We ran LAK on C substituting for N (site 1 of 3) in BaSi6N8 in Imm2 (12.5% C) and found that its total spin magnetic moment of the cell is 1 μ_B and its highest spin moment of any atom is 0.367 μ_B. When a (11-20)-oriented ZrHfC2 surface in R-3m (6.6-Å-thick slab) is calculated with DFT (LDA) (remark: doubtful), the density of states within about 0.2 eV of the Fermi energy is 0.238 states/eV per atom.